Calculated properties

In interstitial near the amorphous Al2O3/amorphous InGaZn4O7 interface, 0.7 Å into the amorphous InGaZn4O7 from interface 2, bonded to 5 O at charge +3, bonded to 5 O at charge +1 / HSE06 (remark: one site in one model; one charge is only metastable; the glass itself may hold the carrier; includes a wider rearrangement of the stack; the defect moves or rebonds away from this site; this method missed its lab check; includes rebonding) / vertical level above valence band of amorphous InGaZn4O7 (charge +1 to +2): 1.46 eV / relaxation energy after the vertical transition (charge +1 to +2): 1.10 eV / mass-weighted displacement ΔQ between the charge states (+2/+1): 5.8 amu^½ Å
Al_Hf near the a-HfO2/a-InGaZn4O7 interface, 1.0 Å into the amorphous HfO2 from interface 1, at a site bonded to 5 O / HSE06 (remark: one site in one model; a metastable level; this method missed its lab check; includes rebonding) / vertical level above valence band of amorphous InGaZn4O7 (charge 0 to -1): 2.94 eV / relaxation energy after the vertical transition (charge 0 to -1): 1.91 eV / mass-weighted displacement ΔQ between the charge states (0/-1): 8.5 amu^½ Å